[r2SCAN + SOC] AlGaCo4La2 (space group No. 164): orbital moments (spins along c, La) = 0.006 μB, orbital moments (spins along c, Ga) = -0.003 μB, orbital moments (spins along c, Al) = -0.003 μB, orbital moments (spins along a, La) = -0.015 μB, orbital moments (spins along a, Ga) = 0.004 μB, orbital moments (spins along a, Al) = 0.002 μB